crystal; space group; system; method; remark; result
a-HfO2 with an areal F density of 6.7 atoms nm⁻²; -; "band of the Hf-F stretch of F bonded to two Hf (mixed with the skeletal bend at Hf bonded to four F and three O; 2 modes per cell), A_cell = 1.2 nm²"; PBEsol; "such values missed their lab check in r2SCAN+rVV10; one small patch, and a learned potential made the glass; less sure, as it couples to atoms that were held"; harmonic band position averaged over modes with intensities as weights 461 cm⁻¹
amorphous InGaZnO_x (In/Ga/Zn molar ratio 10/1/1); -; "O atom (bonded to 4 In; 3.35 Å from the defect) at an O vacancy holding one H (charge +1; as H on metal; the missing O was bonded to 3 In; nearest metals In at 2.1 Å, In at 2.2 Å, In at 2.3 Å, In at 3.5 Å and In at 3.8 Å)"; r2SCAN; "such values missed their lab check; a learned potential made the glass"; "NQCC C_Q for ¹⁷O 2.55 MHz; quadrupolar asymmetry parameter ηQ 0.83"
WC; P-6m2; Na migration by the interstitial mechanism; r2SCAN; not checked against measurements; "migration barrier Em (∥ [001]) 1.75 eV; 3D migration barrier 2.07 eV; formation energy of the highest transition state for Na migration, referenced to bulk Na 13.27 eV"
gas-phase dissociative ionization e⁻ + WF6(NMe3) → WF5(NMe3) + F⁺ + 2 e⁻; -; -; PBE0-D3(BJ)//ωB97X-D3(BJ); not checked against measurements; thermochemical threshold at 0 K 21.15 eV
gas-phase reaction GaCl2(NHEt) → GaHCl2 + HN=CHMe; -; -; transition-state theory on ωB97M-V//PBE0-D3(BJ); not checked against measurements; "lg(k∞/s⁻¹) at T = 200 °C -5.5; lg(k∞/s⁻¹) at T = 300 °C -2.3; lg(k∞/s⁻¹) at T = 400 °C 0.0"
the gas-phase reaction GeH3Ph → GeH3 + Ph; -; -; ωB97M(2)//PBE0-D3(BJ); not checked against measurements; enthalpy of bond dissociation at 298 K 372.3 kJ mol⁻¹
antipolar orthorhombic Pbca HfO2 with a strontium cation fraction of 3.12% and a compensating oxygen-vacancy concentration of 1.56% of O sites; -; film constrained in plane to the (001) net of the polar phase, biaxially strained by +3%, own lowest-energy orientation, alloy modeled by one Hf31SrO63 SQS; LDA; not checked against measurements; relative energy (polar Pca2_1 film = 0) -41.9 meV per formula unit
reaction Al(acac)(CH3)* → Al(CH3)* + acac* on Al-terminated RuAl(100); -; acac: acetylacetonate; RPBE//rev-vdW-DF2; this method puts whole depositions too far uphill; energy of reaction with all species adsorbed separately 1.73 eV